Calculated properties

formula & symmetry & functional & result \\
\hline
orthorhombic NaLiPdO$_{2}$ & #44 & r²SCAN+rVV10 & volume per atom 12.0 Å³/atom \\
LuB2C & Pbam & r²SCAN & total magnetic moment per atom 0.00 μ_B/atom \\
hexagonal BaCo$_{5}$Ga$_{6}$ & #191 & r²SCAN & formation energy -0.06 eV atom⁻¹ \\
monoclinic TlScZrS$_{4}$ & #15 & r²SCAN+rVV10 & computed minimum direct energy gap 1.76 eV \\
SmCu2O4 & C2/c & GGA-PBE & ρ 6.95 g/cc; energy relative to the most stable decomposition products -54 meV atom⁻¹; electronic DOS g(E$_{F}$) 0.11 per eV per atom \\
rhombohedral Be$_{2}$B$_{9}$N$_{9}$ & #160 & r²SCAN & total magnetic moment per atom 0.02 μ_B/atom \\
orthorhombic Sc$_{3}$PS$_{2}$I$_{2}$ & #71 & r²SCAN+rVV10 & volume per atom 26.3 Å³/atom \\
tetragonal LuCo$_{4}$Ge$_{2}$ & #136 & r²SCAN & total magnetic moment per atom 0.87 μ_B/atom \\